First-principles data

Calculations on HgIBr (Pnma) with rev-vdW-DF2 yield a density ρ of 6.29 g/cm³. With r2SCAN+rVV10, we obtain for ErPdSb (P6$_3$mc) a density ρ of 10.05 g/cm³, a decomposition energy (negative if stable) of 62 meV/atom and a DOS at the Fermi level of 0.08 per eV per atom. Calculations on PdBrCl (C2/m) with r2SCAN+rVV10 yield a density ρ of 4.96 g/cm³, a decomposition energy (negative if stable) of 40 meV/atom and a cohesion energy of 2.93 eV per atom. Calculations on CaMg$_2$GaN$_3$ (P6$_3$mc) with r²SCAN yield a density ρ of 3.77 g/cm³ and a cohesion energy of 4.12 eV per atom. With r²SCAN, we obtain for Ni$_8$Zn (I4/mmm) a density ρ of 9.22 g/cm³, a decomposition energy (negative if stable) of 22 meV/atom, a cohesion energy of 4.33 eV per atom and a DOS at the Fermi level of 1.10 per eV per atom. With r²SCAN, we obtain for AcAuSn (F-43m) a density ρ of 9.79 g/cm³, a decomposition energy (negative if stable) of 56 meV/atom, a cohesion energy of 4.26 eV per atom and a DOS at the Fermi level of 0.02 per eV per atom. Calculations on SrRh$_3$Sb$_2$ (P6/mmm) with r²SCAN yield a density ρ of 8.70 g/cm³, a cohesion energy of 4.49 eV per atom and a DOS at the Fermi level of 0.535 per eV per atom. With PBE, we obtain for Pd$_2$Al (Pnma) a density ρ of 9.02 g/cm³, a decomposition energy (negative if stable) of -28 meV/atom, a cohesion energy of 4.44 eV per atom and a DOS at the Fermi level of 0.41 per eV per atom. In experiments on it, the density is 9.339 g/cm³ (X-ray). Calculations on LiB$_3$O$_5$ (C222$_1$) with r²SCAN yield a density ρ of 3.15 g/cm³, a decomposition energy (negative if stable) of 217 meV/atom and a cohesion energy of 6.19 eV per atom. In the lab, LiB3O5 (Pna21) shows a density of 2.47 g/cm³ (single crystal, X-ray density, X-ray diffraction). Calculations on Tl$_2$Se (P31m) with r2SCAN+rVV10 yield a density ρ of 8.76 g/cm³, a decomposition energy (negative if stable) of -56 meV/atom and a cohesion energy of 2.89 eV per atom. In experiments on Tl2Se (phase not stated), the cohesive energy is 2.37 eV per atom (heats of formation). In experiments on Tl2Se (tetragonal, P4/n), the density is 9.05 g/cm³. With r2SCAN+rVV10, we obtain for TlBr3 (I4132) a density ρ of 4.29 g/cm³, a decomposition energy (negative if stable) of 48 meV/atom and a cohesion energy of 2.23 eV per atom. With r²SCAN, we obtain for BaAu$_2$Si$_2$ (I4/mmm) a density ρ of 9.17 g/cm³, a decomposition energy (negative if stable) of 59 meV/atom, a cohesion energy of 4.11 eV per atom and a DOS at the Fermi level of 0.36 per eV per atom. With r2SCAN+rVV10, we obtain for ZrGeTe (P4/nmm) a density ρ of 7.07 g/cm³, a decomposition energy (negative if stable) of -59 meV/atom, a cohesion energy of 5.10 eV per atom and a DOS at the Fermi level of 0.177 per eV per atom. When it is measured, the density is 7.51 g/cm³ (tetragonal, directly measured, not X-ray). Calculations on FrCsPdBr$_4$ (C2/m) with r2SCAN+rVV10 yield a density ρ of 5.09 g/cm³ and a decomposition energy (negative if stable) of -1 meV/atom. Calculations on NbVCP (P-3m1) with r²SCAN yield a density ρ of 6.27 g/cm³, a decomposition energy (negative if stable) of 58 meV/atom, a cohesion energy of 6.32 eV per atom and a DOS at the Fermi level of 0.38 per eV per atom. With r2SCAN+U, we obtain for PbMn2O6 (P-31m) a density ρ of 7.10 g/cm³ and a decomposition energy (negative if stable) of -30 meV/atom. With r²SCAN, we obtain for Li$_2$RuZnP$_2$ (P4/nmm) a density ρ of 4.28 g/cm³, a decomposition energy (negative if stable) of 48 meV/atom, a cohesion energy of 3.62 eV per atom and a DOS at the Fermi level of 0.15 per eV per atom. Calculations on LiCa$_{10}$La (P4/mmm) with r²SCAN yield a density ρ of 1.84 g/cm³, a decomposition energy (negative if stable) of 22 meV/atom, a cohesion energy of 2.18 eV per atom and a DOS at the Fermi level of 1.08 per eV per atom. Calculations on Li$_5$Ir$_2$Ga$_2$ (P-3m1) with r²SCAN yield a density ρ of 7.16 g/cm³ and a cohesion energy of 3.44 eV per atom. With r²SCAN, we obtain for cubic NiAs$_2$ a density ρ of 7.29 g/cm³, a decomposition energy (negative if stable) of 18 meV/atom, a cohesion energy of 3.73 eV per atom and a DOS at the Fermi level of 0.22 per eV per atom. In the lab, it shows a density of 7.24 g/cm³ (pyrite, 298 K). With r²SCAN, we obtain for RbKNiP$_2$ (Cmcm) a density ρ of 3.24 g/cm³, a decomposition energy (negative if stable) of -12 meV/atom and a cohesion energy of 3.19 eV per atom. Calculations on EuMg$_2$Sb$_2$ (P-3m1) with PBE yield a density ρ of 4.97 g/cm³, a cohesion energy of 2.81 eV per atom and a DOS at the Fermi level of 0.16 per eV per atom. With r²SCAN, we obtain for 8H-SiC (P6$_3$mc) a density ρ of 3.22 g/cm³, a decomposition energy (negative if stable) of -297 meV/atom and a cohesion energy of 6.44 eV per atom. Experimentally, SiC (phase not stated) has a density of 3.21 g/cm³ (pore-free) and a cohesive energy of 295 kcal/mol (four-coordinate structure). With r2SCAN+rVV10, we obtain for Zr$_2$BCl$_2$ (P-3m1) a density ρ of 4.56 g/cm³, a decomposition energy (negative if stable) of -69 meV/atom, a cohesion energy of 5.84 eV per atom and a DOS at the Fermi level of 0.22 per eV per atom. With PBE, we obtain for CsAlO2 (P63mc) a density ρ of 4.41 g/cm³ and a cohesion energy of 5.03 eV per atom. Calculations on Ni3RhO6 (R3) with r²SCAN yield a density ρ of 6.62 g/cm³, a decomposition energy (negative if stable) of 25 meV/atom, a cohesion energy of 4.69 eV per atom and a DOS at the Fermi level of 0.28 per eV per atom. With r²SCAN, we obtain for OsNb$_4$N$_3$H$_2$ (P6$_3$/mmc) (non-spin-polarized) a density ρ of 10.01 g/cm³, a cohesion energy of 6.10 eV per atom and a DOS at the Fermi level of 0.09 per eV per atom. With r²SCAN, we obtain for KNa$_2$BrF$_2$ (P4/mmm) a density ρ of 2.76 g/cm³, a decomposition energy (negative if stable) of 39 meV/atom and a cohesion energy of 3.61 eV per atom. With r2SCAN+U, we obtain for K$_2$ZnCoF$_6$ (P4/mmm) a density ρ of 3.94 g/cm³ and a decomposition energy (negative if stable) of 1 meV/atom. Calculations on K$_2$Ba$_4$Nb$_2$O$_9$(O$_2$) (P1) (non-spin-polarized) with r²SCAN yield a density ρ of 4.99 g/cm³ and a cohesion energy of 5.57 eV per atom. With r2SCAN+rVV10, we obtain for RbKO (F-43m) a density ρ of 3.37 g/cm³, a decomposition energy (negative if stable) of 18 meV/atom and a cohesion energy of 2.69 eV per atom. With r²SCAN, we obtain for LiCo$_2$Sn (Fm-3m) a density ρ of 7.46 g/cm³ and a cohesion energy of 3.37 eV per atom.